Simulation summary

## InGaSSe (#160)
PBE0@PBE results
computed band gap: 1.61 eV

## ScIn2N3 (100) surface (#36), t_film = 16.0 Å
HSEsol results
computed band gap: 2.16 eV